Simulation summary

LiTi3S6 in P-3m1, Zr substituting for Ti (site 1 of 2), 1 in 12 by SevenNet-l3i5 (machine-learned potential) (remark: doubtful: it includes the strain energy of another functional's geometry) → energy of substitution -0.34 eV
PdNb2S3Se3 in Cm, free-standing 2D crystal, 2-layer by rev-vdW-DF2 → density of states N(E) averaged over approximately E_F ± 0.2 eV 0.188 states/eV per atom
L10 NiFe (110) in P4/mmm, 8.9-Å-thick slab by DFT-PBEsol (remark: doubtful) → spin polarisation in the vicinity of the Fermi level -70.02 %
C14 ZrAl2 by DFT-r2SCAN → lattice parameter a 5.275 angstrom, unit cell dimension c 8.740 angstrom [measured: a = 5.271, c = 8.758 Å (C14)]